Calculated properties

1. rhombohedral Mn4 O24 P6 Sr1 (space group R-3): r²SCAN+U density 3.54 g/cc, energy relative to competing phases 24 meV/atom
2. monoclinic O4 Pd1 Sb1 (space group P2_1/c): r2SCAN density 6.94 g/cc, energy relative to competing phases -2 meV/atom, crystal binding energy relative to isolated atoms 4.05 eV atom⁻¹
3. orthorhombic Ag2 Ge1 Ra1 S4 (space group Ama2): r²SCAN+rVV10 density 5.36 g/cc, energy relative to competing phases 20 meV/atom, crystal binding energy relative to isolated atoms 3.94 eV atom⁻¹
4. orthorhombic Mo1 O2 (space group Pbcn): r²SCAN+U density 6.14 g/cc, energy relative to competing phases 49 meV/atom, DOS at E_F 0.04 per eV per atom; vs experiment: Mo1 O2 (tugarinovite, P21/c): density = 6.46 g/cm³
5. Mg2SeS (space group Pnma): SCAN density 2.73 g/cc
6. GdVO4 (space group I41/amd): r2SCAN density 5.48 g/cc, energy relative to competing phases -212 meV/atom, crystal binding energy relative to isolated atoms 6.59 eV atom⁻¹; vs experiment: density = 5.47 g/cm³ (single crystal)
7. orthorhombic B1 C1 Nb2 (space group Cmcm): r2SCAN density 7.52 g/cc, crystal binding energy relative to isolated atoms 7.40 eV atom⁻¹, DOS at E_F 0.336 per eV per atom
8. rhombohedral C2 Hf1 Zr1 (space group R-3m): r2SCAN density 9.54 g/cc, energy relative to competing phases 3 meV/atom, crystal binding energy relative to isolated atoms 7.88 eV atom⁻¹, DOS at E_F 0.12 per eV per atom
9. tetragonal Al4 Si1 (space group I4/m): r2SCAN density 2.94 g/cc, energy relative to competing phases 119 meV/atom, crystal binding energy relative to isolated atoms 3.70 eV atom⁻¹, DOS at E_F 0.40 per eV per atom
10. rhombohedral H2 N3 Zr2 (space group R-3m): rev-vdW-DF2 density 5.14 g/cc, energy relative to competing phases 77 meV/atom, DOS at E_F 0.16 per eV per atom
11. Nb2Ni3Si (space group R-3m): r2SCAN density 8.36 g/cc, energy relative to competing phases 4 meV/atom, crystal binding energy relative to isolated atoms 5.76 eV atom⁻¹, DOS at E_F 0.54 per eV per atom
12. triclinic As7 Ba8 Cu3 H1 O32 S1 (space group P1): r²SCAN+U density 4.37 g/cc, energy relative to competing phases 33 meV/atom
13. hexagonal Mo8 N7 (space group P-6m2), spin-paired calculation: r2SCAN density 9.11 g/cc, crystal binding energy relative to isolated atoms 5.65 eV atom⁻¹, DOS at E_F 0.356 per eV per atom
14. hexagonal Mn1 Sc1 Si1 (space group P-62m): r2SCAN density 4.30 g/cc, energy relative to competing phases 8 meV/atom, crystal binding energy relative to isolated atoms 4.65 eV atom⁻¹, DOS at E_F 0.56 per eV per atom; vs experiment: density = 4.44 g/cm³ (Fe2P type, X-ray density, X-ray diffraction)
15. HfCo3B2 (space group P6/mmm): r2SCAN density 10.40 g/cc, energy relative to competing phases 47 meV/atom, crystal binding energy relative to isolated atoms 5.98 eV atom⁻¹, DOS at E_F 0.33 per eV per atom
16. hexagonal N1 Na1 Sn1 (space group P6_3mc): r²SCAN+rVV10 density 4.96 g/cc, energy relative to competing phases 18 meV/atom, crystal binding energy relative to isolated atoms 3.34 eV atom⁻¹